DFT results

HSE06 run on GeSi3 [P-4m2], Sc_Ge, ordered phase of the alloy finished: Sc–Si nearest-neighbour bond length for charge +1 = 2.54 angstrom, Δr(Sc) from the lattice site, q = +1 = 1.65 angstrom, Sc–Si nearest-neighbour bond length for charge 0 = 2.60 angstrom, Δr(Sc) from the lattice site, q = 0 = 0.34 angstrom, Sc–Si nearest-neighbour bond length for charge -1 = 2.58 angstrom, Δr(Sc) from the lattice site, q = -1 = 0.07 angstrom